Simulation summary

1. regular Si-O bond adjacent to the SiO2/4H-SiC(11-20) interface, 0.2 Å into the 4H-SiC from interface 1, total charge 0, reaction: Si-O + H2O → Si-OH + H-O: HISS (remark: one path at one site in one model; may include a change elsewhere in the stack; the products have a lower arrangement; not checked against measurements) energy of the final state relative to the neutral site alone and H2O in the gas 1.92 eV
2. hydroxylated α-cristobalite SiO2(101) (single silanols, 4.9 OH/nm²), band of the symmetric C-H stretch of CH3 bonded to C (one mode per cell) at the reacting site after the step O-MoCl4* + AlEt3 → O-MoEtCl3* + AlEt2Cl (earlier: MoCl5 binds at O-H and loses Cl as HCl), 1.6 nm² cell: rev-vdW-DF2 (remark: not checked against measurements; the product may have lower forms) infrared intensity (per cell, field normal to the surface) 0.1 km/mol
3. bare W(110), band of the W-C stretch of CH bonded to two C and W (mixed with the skeletal bend at CH bonded to two C and two W; skeletal bend at CH bonded to two C and W; the lower in wavenumber of 2 such; one mode per cell) at the reacting site after the step aniline → NHPh* + H* (aniline dissociates at a bond to H), 1.1 nm² cell: DFT-PBEsol (remark: such values missed their lab check in r2SCAN+rVV10; the product may have lower forms) harmonic wavenumber 479 cm-1
4. gaseous PdCp(allyl), name: (allyl)(cyclopentadienyl)palladium: G0W0@ωB97X-D3(BJ)//ωB97X-D3(BJ) (remark: not checked against measurements) binding energy of occupied level 1 (counted from the highest, with levels of like energy grouped) 7.1 eV, binding energy of occupied level 2 (counted from the highest, with levels of like energy grouped) 8.1 eV, binding energy of occupied level 3 (counted from the highest, with levels of like energy grouped) 9.0 eV, binding energy of occupied level 4 (counted from the highest, with levels of like energy grouped) 9.3 eV, binding energy of occupied level 5 (counted from the highest, with levels of like energy grouped) 9.8 eV, binding energy of occupied level 6 (counted from the highest, with levels of like energy grouped) 10.3 eV